crystal	symmetry	system	functional	result	experiment
Y3AuAl3Si2	P-62m	(10-10) surface, 6.0 Å film	DFT (LDA)	work function 3.22 eV	-
Sn₂S₃	No. 11	two-dimensional crystal, 1L	DFT (LDA)	electron affinity 4.89 eV	Sn2S3 (Pnma): electron affinity = 3.56 eV (single crystal, 300 K, XPS and IPES)